Crystal, Space group, Case, Theory, Remark, Work function [eV]
ditantalum silicide, I4/mcm, "(100) facet, 6.1 Å thick film", HSE, -, 3.81
C2 N2 Nb1 Ta3, P-6m2, "(11-20) facet, 4.5 Å thick film", HSE, -, 4.03
Cu1 Ta1 Ti1, P4/nmm, "(100) facet, 6.4 Å thick film", HSE, -, 3.56
Hf6CN5, Cmmm, "(010) surface, 20.4 Å film", r2SCAN+rVV10+SOC, -, 2.23
Ca2Rh, I4/mcm, "(101) surface, 6.9 Å film", r2SCAN+SOC, -, 3.00
TaRu2In, Fm-3m, "(110) surface, 4.5 Å film", GGA-PBEsol, -, 4.67
SrMgZn2Ge2, P-3m1, "(11-20) surface, 6.4 Å film", HSE12s, -, 4.08
Ga1 Mg3, R-3m, "(10-11) facet, 10.4 Å thick film", HSE, "doubtful: the cells may differ in a second way, such as a distortion that only some of them made, so their differences needn't come from the stated change", 3.70
Hf2 Pd1 Si2, C2/m, "(100) facet, 13.4 Å thick film", rev-vdW-DF2, -, 4.24
Ca2 In1 Ir2, -, "thin (100)-oriented layer, thickness ≈ 10 Å, indices referred to the ordered cell, Ba substituted for the outermost Ca", r²SCAN, -, 1.98
Au3 Co2 Hf3, P-62m, "(10-10) facet, 18.0 Å thick film", N12, -, 3.65
Mo2 Nb6 Ta1, C2/m, "(100) facet, 4.9 Å thick film", r2SCAN+SOC, -, 3.52
Hf2In5, -, "(100) film, about 10 Å thick, with Zn for the outermost In", rev-vdW-DF2, -, 4.12
Ga3 Rh2 Ru1, P4/mmm, "(101) facet, 8.5 Å thick film", GGA-PBEsol, -, 4.32
Hf2Ni4ZnAl, P-3m1, "(10-10) surface, 10.5 Å film", r2SCAN+rVV10, -, 3.91
B2 Cr3, P4/mbm, "(101) facet, 5.1 Å thick film", LDA, doubtful, 4.03